At the MS-B86bl level, TaNbCr4 (F-43m) (on the lattice of HfNbCr4) shows a density of electronic states g(E) within roughly 0.2 eV on either side of the Fermi level of 1.010 states/eV per atom. According to r²SCAN, MnRh2Ga (Fm-3m) (+1.5% uniaxial strain along [001]) has a density of electronic states g(E) within roughly 0.2 eV on either side of the Fermi level of 0.575 states/eV per atom, an average Fermi velocity of 3.259 10⁵ m/s, a spin polarization near the Fermi level of 61.25 %, a maximum atom-resolved spin moment of 3.864 μ_B, a strain energy Es of 1.642 meV/atom and a uniaxial tensile stress (negative in compression) of 2.600 GPa. At the WC level, VZn3Cu2 (P4/mmm) shows a density of electronic states g(E) within roughly 0.2 eV on either side of the Fermi level of 0.437 states/eV per atom. According to vdW-DF2, GeV2S4Se2 (P-3m1) has a density of electronic states g(E) within roughly 0.2 eV on either side of the Fermi level of 0.443 states/eV per atom, a spin polarization near the Fermi level of 77.31 % and a maximum atom-resolved spin moment of 1.145 μ_B. According to vdW-DF-cx, Sc2HfInC (P4/mmm) (+0.5% uniaxial strain along [110]) has a density of electronic states g(E) within roughly 0.2 eV on either side of the Fermi level of 0.408 states/eV per atom, a strain energy Es of 0.302 meV/atom and a uniaxial tensile stress (negative in compression) of 1.010 GPa. According to DFT-LDA, LaCaCu2Ga2 (P-3m1) (on the lattice of SrCaCu2Ga2) has a density of electronic states g(E) within roughly 0.2 eV on either side of the Fermi level of 0.859 states/eV per atom. According to GGA-PBEsol, Ta2NbWO6 (R3) has a density of electronic states g(E) within roughly 0.2 eV on either side of the Fermi level of 0.593 states/eV per atom. At the r²SCAN level, Mo2CuAl (P4/mmm) (on the lattice of Ti2CuAl) shows a density of electronic states g(E) within roughly 0.2 eV on either side of the Fermi level of 0.493 states/eV per atom, an average Fermi velocity of 5.192 10⁵ m/s, an isotropically averaged Drude plasma energy of 5.615 eV, a bare in-plane plasma frequency ωp,ab of 6.236 eV, a bare c-axis plasma frequency ωp,c of 4.101 eV and a directionally averaged resistivity–mean free path product of 9.962 10⁻¹⁶ Ω m². According to AM05, Ir2Cu2Ni (R-3m) (on the lattice of Ir2Cu2Pd) has a density of electronic states g(E) within roughly 0.2 eV on either side of the Fermi level of 0.970 states/eV per atom, a spin polarization near the Fermi level of -12.50 % and a maximum atom-resolved spin moment of 0.262 μ_B. At the r2SCAN+SOC level, MoN (R3m) (on the lattice of TiN) shows a density of electronic states g(E) within roughly 0.2 eV on either side of the Fermi level of 0.394 states/eV per atom and an average Fermi velocity of 5.793 10⁵ m/s. At the HSE level, NbPt2 (Fd-3m) (on the lattice of NbCo2) shows a density of electronic states g(E) within roughly 0.2 eV on either side of the Fermi level of 0.716 states/eV per atom. At the r²SCAN level, Pd6InSn (Fm-3m) shows a density of electronic states g(E) within roughly 0.2 eV on either side of the Fermi level of 0.587 states/eV per atom.